NbAuLi in Cmme, at p = 9 GPa / HISS / D(E) averaged from about 0.2 eV below to about 0.2 eV above EF 0.346 states/eV per atom
HfWSe2Te2 in P-6m2 / rVV10+SOC / D(E) averaged from about 0.2 eV below to about 0.2 eV above EF 0.417 states/eV per atom
Ti3Ir2Si3 in P-62m / DFT (PBEsol) / D(E) averaged from about 0.2 eV below to about 0.2 eV above EF 0.705 states/eV per atom / VRH shear modulus G 86.77 GPa / Young's modulus E in the Hill approximation 223.9 GPa / elastic stiffness coefficient c11 281.2 GPa / elastic stiffness coefficient c12 114.8 GPa / elastic stiffness coefficient c13 126.5 GPa
V2InC in P6_3/mmc / HSE06 hybrid DFT / D(E) averaged from about 0.2 eV below to about 0.2 eV above EF 0.439 states/eV per atom
ordered Mo0.5W0.5Al2 in Cmmm / DFT (PBEsol) / D(E) averaged from about 0.2 eV below to about 0.2 eV above EF 0.857 states/eV per atom
Mg4RhCu in I422, +6.75% shear strain between [110] and [001] / optB88-vdW / D(E) averaged from about 0.2 eV below to about 0.2 eV above EF 0.270 states/eV per atom
Rh4CuAl5 in P-6m2, with the lattice vectors of Ag4CuAl5 / DFT (PBEsol) / D(E) averaged from about 0.2 eV below to about 0.2 eV above EF 0.649 states/eV per atom
Sr2Ru4Si2AsP in Amm2 / HSE06 hybrid DFT / D(E) averaged from about 0.2 eV below to about 0.2 eV above EF 0.347 states/eV per atom
Sn5Si2C in P3m1 / r2SCAN meta-GGA / D(E) averaged from about 0.2 eV below to about 0.2 eV above EF 0.178 states/eV per atom
Co2NiGe3 in C2/m / BEEF-vdW / D(E) averaged from about 0.2 eV below to about 0.2 eV above EF 0.648 states/eV per atom
LaCu2GeSi in I4mm / r2SCAN meta-GGA / D(E) averaged from about 0.2 eV below to about 0.2 eV above EF 0.277 states/eV per atom / directionally averaged bare plasma frequency 4.940 eV / in-plane Drude plasma frequency 4.898 eV / Drude plasma frequency for light polarized along c 5.021 eV / ρ × λ (directional average) 15.62 10⁻¹⁶ Ω m² / ab-plane ρ × λ 16.86 10⁻¹⁶ Ω m²
LaNi2P2 in I4/mmm, +2% equibiaxial strain in (001) / AM05 / D(E) averaged from about 0.2 eV below to about 0.2 eV above EF 0.385 states/eV per atom / E_strained − E_unstrained 8.960 meV/atom / mean biaxial stress (tension positive) 4.816 GPa